We ran r²SCAN on ZrHf3O8 [Amm2] and found that its relative energy vs. I-42m ordering is -0.082 meV/atom.